[PBE0] tetrafluorogermane [I4/mmm]: calculated band gap E_g = 6.92 eV
[LDA] fcc Ir [Fm-3m] (remark: doubtful): mean nearest-neighbor separation = 2.705 Å, Ir-site bond length averaged over the 12 nearest neighbours = 2.705 Å
[WC] MgSnZn2O4 [P-42m], at 8 GPa: conduction-band effective mass = 0.39 m₀
[HSE06@PBE] GeSiO4 [C2], +0.75% biaxial strain in the (001) plane: calculated minimum direct band gap = 6.096 eV
[GGA-PBE] Li2AgGe [R-3m]: near-Fermi-level density of states (DOS, window half-width ≈ 0.4 eV) = 0.188 states/eV per atom
[rev-vdW-DF2] calomel (mercury monochloride), +1% biaxial strain in the (100) plane: strain-induced change in total energy = 0.532 meV/atom, mean in-plane stress σ_∥ (positive = tensile) = 0.341 GPa
[LDA] β′-AgZn: near-Fermi-level density of states (DOS, window half-width ≈ 0.2 eV) = 0.243 states/eV per atom, Fermi-surface average of v_F = 14.17 10⁵ m/s
[Stillinger-Weber (force field)] ordered Cd0.5Zn0.5Se [Pmc2_1]: arithmetic mean of the Voigt and Reuss shear moduli = 29.67 GPa, aggregate Young's modulus Y (VRH) = 76.29 GPa, Voigt-Reuss-Hill Poisson ratio ν_VRH = 0.285, polycrystalline P-wave velocity = 4.220 km/s, isotropic aggregate V_S = 2.312 km/s, elastic-constant Debye temperature T_D = 262.1 K
[PBE+D3(BJ)] zinc silicon nitride [R3m], +0.8% biaxial strain in the (0001) plane: volume per atom = 10.6 Å³ per atom
[BLYP] LaBi2Pb [P4/mmm]: near-Fermi-level density of states (DOS, window half-width ≈ 0.2 eV) = 0.737 states/eV per atom, Fermi-surface average of v_F = 5.398 10⁵ m/s
[PBE+D3(BJ)] Ta2Mo2Se7Te [Pm]: volume per atom = 21.1 Å³ per atom
[GGA-PBE] HfSnSi2O8 [P2], -1% biaxial strain in the (010) plane: longest Si bond length in the first coordination shell = 1.886 Å, out-of-plane strain ε_⊥ for the (010) orientation = 0.965 %